Simulation summary

Compound, Case, Theory, Remark, Ground-state q_Bader(F) [e], Bader charge of F with the core hole (hole charge included) [e]
monoclinic HfO2 (-111) surface after fluorination (18.3 × 10¹⁴ F atoms/cm²), "surface F atom (bonded to Hf; 0.5 Å below the adsorbate-free surface's top heavy atom) beside intact adsorbed SiH2(NHtBu)2, coverage 0.76 per nm²", r²SCAN on r²SCAN+rVV10 geometries, "the surface is metastable, as it has a lower form; a bond of the surface opens", -0.68, 0.04